DFT results

Q: What does r²SCAN molecular dynamics give for the recoil ejection of TiO from the surface of clean TiN(100) after substituting O for N at 5.6 nm⁻² (kick along the outward normal to the group TiO as a whole with ligands that it shared with its neighbours, which has 3 Ti-N, 1 Ti-O and 4 O-Ti bonds to the surface and whose Ti lies 0.27 Å below the highest atom, 0.71 nm² cell at 0 K, one trajectory after a recoil of 11.17 eV)?
A: The normal translational energy of TiO at t = 9.2 fs is 9.89 eV, the normal translational energy of TiO at t = 19.35 fs is 8.04 eV, the normal translational energy of TiO at t = 30.47 fs is 5.84 eV, the normal translational energy of TiO at t = 43.15 fs is 3.88 eV, the normal translational energy of TiO at t = 60.35 fs is 2.71 eV and the normal translational energy of TiO at t = 79.23 fs is 1.76 eV.